Calculated properties

GaRbP (No. 12) / PET-MAD-S 1.6 (machine-learned potential) / G_Hill 21.69 GPa / polycrystalline Young's modulus (Hill) 53.17 GPa / ν (Hill average) 0.226 / aggregate compressional wave velocity VP 3.892 km s⁻¹ / transverse sound velocity vt of the polycrystalline aggregate 2.316 km s⁻¹ / ΘD (elastic) 259.4 K
CuPtO2 (No. 10) / vdW-DF2 / G_Hill 36.81 GPa / polycrystalline Young's modulus (Hill) 100.4 GPa / ν (Hill average) 0.364 / aggregate compressional wave velocity VP 4.355 km s⁻¹ / transverse sound velocity vt of the polycrystalline aggregate 2.016 km s⁻¹ / ΘD (elastic) 285.2 K
Sn2Ni4MgSr (No. 166) / SevenNet-l3i5 (machine-learned potential) / G_Hill 24.57 GPa / polycrystalline Young's modulus (Hill) 66.54 GPa / elastic constant C11 138.5 GPa / elastic constant C12 87.67 GPa / elastic constant C13 46.61 GPa / elastic constant C33 86.04 GPa
Co2TaMg (No. 225), on the lattice of MgZrCo2 / PET-OMat-S (machine-learned potential) / G_Hill 66.08 GPa / polycrystalline Young's modulus (Hill) 166.4 GPa / elastic constant C11 194.9 GPa / elastic constant C12 74.94 GPa / elastic constant C44 70.50 GPa / ν (Hill average) 0.259
C7H7BrN2O (No. 2) / rVV10 / G_Hill 5.36 GPa / polycrystalline Young's modulus (Hill) 14.35 GPa / ν (Hill average) 0.340
AlMn6Ge (No. 187) / MACE-MPA-0 (machine-learned potential) (remark: not the ground state) / G_Hill 51.07 GPa / polycrystalline Young's modulus (Hill) 130.8 GPa / elastic constant C11 186.5 GPa / elastic constant C12 105.0 GPa / elastic constant C13 23.47 GPa / elastic constant C33 220.7 GPa
Zn3Be3Se5Te (No. 156) / SevenNet-0 (machine-learned potential) / G_Hill 24.89 GPa / polycrystalline Young's modulus (Hill) 65.97 GPa / elastic constant C11 95.85 GPa / elastic constant C12 46.68 GPa / elastic constant C13 41.01 GPa / elastic constant C33 118.9 GPa
KHF2 (No. 166) / r2SCAN meta-GGA / G_Hill 3.87 GPa / polycrystalline Young's modulus (Hill) 11.06 GPa / ν (Hill average) 0.428 / aggregate compressional wave velocity VP 4.016 km s⁻¹ / transverse sound velocity vt of the polycrystalline aggregate 1.421 km s⁻¹